{"compound": "L11 NiCu", "space_group": "R-3m", "system": "neutral B interstitial, 32-atom cell, Cu-rich", "method": "PBEsol", "defect formation energy [eV]": 0.43}
{"compound": "MgInAlO4", "space_group": "Imma, no. 74", "system": "neutral O self-interstitial, 28-atom supercell, referenced to the pure elements", "method": "PBE+D3(BJ)", "remark": "doubtful: it includes the strain energy of another functional's geometry", "defect formation energy [eV]": 1.30}